HfO2 (Pca2₁), εxx = εyy = 0% referred to the polar phase's (111) plane, this phase's own lowest-energy orientation by r2SCAN meta-GGA (remark: not checked against measurements) -> shortest pseudocubic lattice parameter 5.030 Å, intermediate pseudocubic lattice constant 5.059 Å, length of the longest pseudocubic cell edge 5.247 Å